First-principles data

otherwise H-covered 3C-SiC(001)-2×1, reaction CH3* + H* → CH2* + H2(g) (elimination from an adsorbed fragment; the group's H leaves with the other site's H) at the two atoms of one dimer (Si-CH3 and Si-H), 1.52 nm² cell / rev-vdW-DF2//r2SCAN+rVV10 (remark: not checked against measurements; a spin crossing wasn't calculated) / reaction barrier 3.31 eV / activation energy of the reverse reaction starting from the adsorbed products 0.02 eV
uncovered Au(111) surface, etch step SF6(g) → F (on 2 Au) + SF5 (on 2 Au), where the SF5 is held only through its F, with no bond from its S to the surface (SF6 breaking its S-F bond), A = 1.16 nm² per surface cell / RPBE//r2SCAN+rVV10 (remark: not checked against measurements; a higher saddle may lie on the way; the saddle covers only a later part of the step; the saddle may be that of another motion) / forward activation barrier starting from the adsorbed reactant 0.98 eV / transition state energy with respect to the separated reactants 1.16 eV / overall activation barrier (maximum energy increase from any state to a subsequent one) 1.16 eV